HSE06@PBE predicts that the (10-11) surface of hexagonal La2O3 [P-3m1] (8.9 Å film) has an electron affinity of 0.9 eV. Experiment gives La2O3 (P-3m1) an electron affinity of 1.9 eV.
GGA-PBEsol predicts that a sheet of Sn2Ge2S4Te3Se (remark: doubtful: it includes the strain energy of another functional's geometry) has a formation energy of -0.1 eV/atom.
GGA-PBEsol gives monoclinic Sc2InGa3N6 [Pm] a calculated width of the largest electronic gap close to E_F of 0.387 eV and a calculated electronic gap between occupied and empty levels of 0.387 eV.
SevenNet-0 (machine-learned potential) predicts that tetragonal Ba4Hf2Zr2S11O [I4/mmm] has a mean atomic volume of 25 Å^3/atom.
GGA-PBEsol predicts that orthorhombic MnRuP2 [Pmn21] has an a-axis length of 2.950 Å, a b-axis lattice constant of 5.447 Å, a c lattice constant of 6.011 Å, a mass per unit volume of 7.496 g/cc, a mean NN distance of 2.291 Å and a shortest interatomic distance of 2.276 Å.
GGA-PBEsol gives a (001)-oriented surface of orthorhombic Hf2TiC3 [Immm] (9.6 Å film) a surface energy σ of 3.8 J m⁻².
r²SCAN gives triclinic In2Ga4ScAlO12 [P1] (remark: doubtful: it includes the strain energy of another functional's geometry) a formation energy referenced to the Cm phases of InGa2AlO6 and InGa2ScO6 of 1.491 meV atom⁻¹.
PET-OMAD-S (machine-learned potential) predicts that orthorhombic SnGeSeTe [Amm2] has a mean atomic volume of 26 Å^3/atom.
r²SCAN gives the Co_Ni defect (10-fold site) in orthorhombic PtNi3Ge2Si2 [Amm2] (1 in 12) a near-Fermi-level density of states (DOS, window half-width ≈ 0.4 eV) of 0.239 states/eV per atom.
GGA-PBEsol predicts that rhombohedral manganese copper nitride [R-3m] (remark: not the ground state) has a mean atomic volume of 10 Å^3/atom.
GGA-PBEsol gives a (100)-oriented surface of orthorhombic lanthanum indate (5.9 Å film) an electron affinity of 3.2 eV.
GGA-PBE gives a (001)-oriented surface of tetragonal ScAu2 [I4/mmm] (13.2 Å film) a near-Fermi-level density of states (DOS, window half-width ≈ 0.2 eV) of 0.720 states/eV per atom.
r²SCAN+rVV10 predicts that the Ce_In defect (5-fold site) in rhombohedral indium(III) oxide [R3m] (1 in 14) has a ΔE_sub of -3.7 eV.
r²SCAN gives Mg2CdZnO4 [Cm] (remark: doubtful) a harmonic mean of the directional hole effective masses of 0.859 mₑ.
AM05 gives PbSi3Ge4 [P-43m] a frequency of the highest optical mode at Γ in the computed cell of 374.9 1/cm and a formation energy referenced to the F-43m phases of SiGe and PbGe of 68.80 meV atom⁻¹.
PET-OMat-S+D3(BJ) (machine-learned potential) predicts that rhombohedral ordered AlAs0.5Sb0.5 [R3m] has an elastic stiffness c44 of 28.00 GPa.
HSEsol predicts that a (110)-oriented surface of chalcopyrite silver indium selenide [I-42d] (8.6 Å film) has a VBM depth below vacuum of 6.3 eV.
GGA-PBEsol gives the Si_In defect (site 1 of 2) in tetragonal CuIn2Te4 [I-4] (1 in 10) (remark: doubtful) a near-Fermi-level density of states (DOS, window half-width ≈ 0.4 eV) of 0.386 states/eV per atom.
r²SCAN gives beta-quartz germania (remark: doubtful) a harmonic mean of the directional hole effective masses of 3.521 mₑ.
PBE+D4 predicts that the H_i^{0} defect in trigonal ordered CdS0.5Te0.5 [P3m1] (36-atom cell, from the pure elements) (remark: doubtful: it includes the strain energy of another functional's geometry) has a formation energy E_f of 1.7 eV.
GGA-PBE predicts that the Ge_Al defect (site 2 of 5) in rhombohedral ordered AlP0.8As0.2 [R3m] (6.67% Ge) (remark: doubtful) has a net spin magnetic moment per cell of 0.251 μB and a maximum local spin moment of 0.039 μB.
LDA predicts that a (11-20)-oriented surface of hexagonal KCaCO3F [P-6m2] (5.2 Å film) has a calculated minimum vertical band gap of 3.897 eV.
GGA-PBEsol gives triclinic KCrSbAsS7 [P1] a mass per unit volume of 3.117 g/cc, a mean NN distance of 2.359 Å, an a-axis length of 6.314 Å, a b-axis lattice constant of 6.616 Å, a c lattice constant of 6.660 Å and an average distance between As and its 4 nearest neighbours of 2.203 Å.
GGA-PBEsol gives a (001)-oriented surface of orthorhombic SrCuO2 (7.8 Å film) a mean NN distance of 2.018 Å, a film thickness measured between the outermost atomic centers of 5.951 Å and a shortest interatomic distance of 1.856 Å.